Calculated properties

## initially bare α-Al2O3(1-102), after replacing 1.6 O per nm² by S, 1.22 nm² surface cell
r2SCAN+rVV10 results
number of severed backbonds in the slab cell: 0

## fluorinated anatase TiO2(101), with 5.2 terminal F and 5.2 bridging F per nm², after adsorbing 1.7 HF per nm², 1.16 nm² surface cell
r2SCAN+rVV10 results
remark: a rebuilt layer, which a real surface needn't reach
number of severed backbonds in the slab cell: 5

## initially unpassivated silver (100) surface with fluorine adsorbed to an areal density of 24.1 atoms/nm², 1.33 nm² surface cell
r2SCAN+rVV10 results
remark: a rebuilt layer, which a real surface needn't reach
number of severed backbonds in the slab cell: 92

## 4H polytype SiC(11-20), adsorbed H coverage 29.8 nm⁻² on the initially clean surface, 1.07 nm² surface cell
r2SCAN+rVV10 results
remark: a rebuilt layer, which a real surface needn't reach
number of severed backbonds in the slab cell: 12

## initially unpassivated gold (100) surface with hydrogen adsorbed to an areal density of 8.9 atoms/nm², 1.34 nm² surface cell
r2SCAN+rVV10 results
number of severed backbonds in the slab cell: 0

## initially bare MgO(100) with 2.8 O per 100 Å² replaced by S, 1.41 nm² surface cell
r2SCAN+rVV10 results
number of severed backbonds in the slab cell: 0

## initially unpassivated ruthenium (0001) surface with iodine adsorbed to an areal density of 7.9 atoms/nm², 0.76 nm² surface cell
r2SCAN+rVV10 results
number of severed backbonds in the slab cell: 0

## initially unpassivated molybdenum (100) surface with hydrogen adsorbed to an areal density of 5.1 atoms/nm², 0.79 nm² surface cell
r2SCAN+rVV10 results
remark: a rebuilt layer, which a real surface needn't reach; r2SCAN+rVV10's magnetism here may be an artefact
number of severed backbonds in the slab cell: 1